DFT results

Formula	Symmetry	Case	Method	Remark	Result
Ge(001) surface with a 2×1 surface unit cell and Cl termination	-	reaction Si (second layer) + Ge (top layer) → Si (top layer) + Ge (second layer) (direct exchange between the top two layers; the two bonded atoms swap places directly, with no adatom or vacancy to help), 2.56 nm² cell	HSE06-D3(BJ)//r2SCAN+rVV10	not checked against measurements	ΔE‡ 2.66 eV; reverse activation barrier Ea(rev) 3.03 eV
CHF3 adsorbed on hydroxylated monoclinic HfO2(-111), with 2.3 terminal OH, 2.3 bridging OH and 2.3 H2O per nm²	-	coverage 0.76 per nm², intact	RPBE-D3//r2SCAN+rVV10	not checked against measurements	adsorbate binding energy Eb (more negative = stronger binding) -0.33 eV
an isolated pair of neutral C and Co atoms	-	lowest electronic state found, relative to the separate atoms	scalar-relativistic MP2	not checked against measurements; far from CCSD(T), as second order isn't enough	pair potential V(r) at r = 1 Å 9.600 eV; pair potential V(r) at r = 1.1 Å 1.835 eV; pair potential V(r) at r = 1.2 Å -3.099 eV; pair potential V(r) at r = 1.3 Å -6.129 eV; pair potential V(r) at r = 1.4 Å -7.714 eV
gas-phase reaction GeH2Et2 → GeHEt2 + H	-	-	a collision-limit estimate on ωB97M-V//PBE0-D3(BJ)	not checked against measurements	log10 k∞ (s⁻¹), upper bound, 200 °C -21.9; log10 k∞ (s⁻¹), upper bound, 300 °C -15.1; log10 k∞ (s⁻¹), upper bound, 400 °C -10.3
Ga2O3 in the amorphous phase	-	O atom (neighbours Ga at 1.95 Å (which has 3 O), Ga at 1.97 Å (5 O), Ga at 2.00 Å (4 O), Ga at 2.10 Å (5 O); 2.22 Å from the defect) at an O vacancy (charge 0; the missing O was bonded to 3 Ga; nearest metals Ga at 1.6 Å, Ga at 1.6 Å, Ga at 1.9 Å, Ga at 3.4 Å and Ga at 3.5 Å)	r²SCAN	such values missed their lab check; a learned potential made the glass	nuclear quadrupole coupling constant C_Q of ¹⁷O -3.36 MHz; quadrupolar asymmetry 0.39
β-Si3N4(0001) slab terminated by 6.0 NH2 and 6.0 NH per square nanometer of surface	-	C atom (in C13H17HfO; bonded to H, 2 C and Hf; one of 8 alike) of the adsorbed product of the step N-H* + Hf(MeCp)2Me(OMe) → N-Hf(MeCp)2(OMe)* + CH4, coverage 0.67 per nm²	r2SCAN on r2SCAN+rVV10 geometries	the product may have lower forms	Bader charge on C in the ground state -0.17 e; q_Bader(C) with the core hole (hole charge included) -1.28 e; adsorbate Bader electron gain in the core-hole state (overstates charge transfer) 0.16; spread of initial-state C 1s binding-energy shifts over like sites (maximum minus minimum) 0.35 eV
*AlH(CH2CHCH2) → *Al(CH2CHCH2) + *H on the Al/Ir-terminated IrAl(110) facet	-	-	rev-vdW-DF2	this method puts whole depositions too far uphill	energy of reaction with all species adsorbed separately -0.16 eV
Si2ON2	Cmc21	interstitial Ti	HSE	a lower state may be missing; this method missed its lab check on levels	photoluminescence linewidth at room temperature for recombination of a valence-band hole with the defect in charge state +1 0.63 eV